formula & symmetry & system & functional & work function [eV] \\
\hline
trigonal KBiS$_2$ & #164 & (10$\bar{1}$0) surface plane, film thickness 3.5 Å & MS1 & 5.0 \\
rhombohedral RuPt$_2$Al$_4$ & #166 & (10$\bar{1}$1) surface plane, film thickness 10.8 Å & LDA & 4.6 \\
Y5Sn3 & I4/mcm & (101) surface, 10.8 Å film & optPBE-vdW & 3.5 \\
monoclinic Sr$_3$Ir$_2$Ga$_4$ & #12 & (010) surface plane, film thickness 4.5 Å & HSE06 & 2.8 \\
hexagonal ZrNiCuAl & #187 & (11$\bar{2}$0) surface plane, film thickness 4.1 Å & HSE06 & 4.2 \\
Ir$_2$In$_3$ & - & thin (0001)-oriented layer, ≈11 Å thick, In → Cd substitution at the outermost In sites & PBEsol & 4.0 \\
LaNiCuSi$_2$ & - & thin (100)-oriented layer, thickness: approx. 8 Å, indexing: ordered cell, substitution: Zn for outermost Cu & HISS+SOC & 4.1 \\
hexagonal Ti$_2$PdN & #194 & (11$\bar{2}$0) surface plane, film thickness 4.4 Å & HSE06 & 3.6 \\
trigonal ordered Ba$_{0.5}$Sr$_{0.5}$PtGa & #164 & (11$\bar{2}$0) surface plane, film thickness 8.7 Å & HSE06 & 3.1 \\
Nb4VIr5 & P4/mmm & (110) surface, 8.0 Å film & rev-vdW-DF2 & 4.8 \\
hexagonal Y$_6$MnSn$_2$ & #189 & (10$\bar{1}$0) surface plane, film thickness 7.0 Å & HISS & 3.1 \\
monoclinic Hf$_5$CN$_4$ & #12 & (100) surface plane, film thickness 18.5 Å & HSEsol & 3.9 \\
tetragonal PdAuAgCu & #99 & (110) surface plane, film thickness 8.1 Å & v2-sregTM & 4.8 \\
YZnNiGe2 & I-4m2 & (100) surface, 6.0 Å film & BEEF-vdW & 4.2 \\
orthorhombic NbRu$_6$Al$_5$ & #71 & (001) surface plane, film thickness 6.4 Å & HSE06 & 4.6 \\
tetragonal HfRhNiZn & #119 & (100) surface plane, film thickness 4.0 Å & HSE06 & 4.1 \\
rhombohedral BaNi$_2$Si & #166 & (10$\bar{1}$0) surface plane, film thickness 11.6 Å & PBEsol & 3.2 \\
orthorhombic ZrNiBi & #63 & two-dimensional structure, 2-layer stack & rVV10 & 4.3 \\
hexagonal Mg$_3$Pd$_2$Ag$_3$ & #189 & (10$\bar{1}$0) surface plane, film thickness 18.8 Å & mBEEF & 4.1 \\
cubic MgZrPdCu & #216 & (110) surface plane, film thickness 6.8 Å & mBEEF & 3.8 \\
TaWMo2 & Imm2 & (010) surface, 9.0 Å film & HSE06 & 4.6 \\
trigonal In$_3$Sb$_2$ & #164 & (10$\bar{1}$0) surface plane, film thickness 4.2 Å & PBEsol & 4.2 \\
PtO2 & Pa-3 & (001) surface, 4.9 Å film & PBEsol & 6.5 \\
trigonal WMo$_2$AlN$_4$ & #156 & (11$\bar{2}$0) surface plane, film thickness 7.4 Å & rev-vdW-DF2 & 4.2 \\
EuAgSeF & - & thin (101)-oriented layer, ≈11 Å thick, Se → Te substitution at the outermost Se sites & r2SCAN & 3.8 \\
tetragonal MoPt$_4$ & #87 & (100) surface plane, film thickness 12.4 Å & PBEsol & 5.3 \\
tetragonal CoGaGe & #129 & (100) surface plane, film thickness 9.8 Å & BEEF-vdW & 4.9 \\
orthorhombic Hf$_2$N & #58 & (010) surface plane, film thickness 13.6 Å & MVS & 4.0 \\
rhombohedral Ir$_4$Ni & #166 & (10$\bar{1}$1) surface plane, film thickness 7.0 Å & r2SCAN & 5.2 \\
tetragonal ZrRhCuSi$_2$ & #119 & (100) surface plane, film thickness 7.5 Å & SG4 & 4.3 \\
Ir2Rh & Immm & (001) surface, 16.2 Å film & r2SCAN & 4.8 \\
rhombohedral BaRhCu$_2$ & #166 & (11$\bar{2}$0) surface plane, film thickness 6.4 Å & r2SCAN & 3.2 \\